| Formula | Symmetry | Theory | Result |
|---|---|---|---|
| Cs2AmCl6 | I4/mmm, #139 | r2SCAN+rVV10 | energy above the convex hull 0.0 meV atom⁻¹; cohesive energy of the solid 3.56 eV atom⁻¹; crystal density 4.20 g/cm³; E_form (SOC) -2.254 eV atom⁻¹ |
| RbKCoO3 | P2_1/m, #11 | r2SCAN+U | energy above the convex hull 39 meV atom⁻¹; crystal density 4.07 g/cm³ |